According to rev-vdW-DF2, Ni(CH2CHCH2)2/CH3-covered δ-Ni2Si(100) (b < a < c, Ni-terminated, 6.7 CH3/nm²) (in-plane cell area 1.05 nm²) (remark: this method missed its lab check on clean surfaces; it binds differently on the clean surface) has a weakening of adsorption relative to the clean surface (positive if weaker) of 2.56 eV.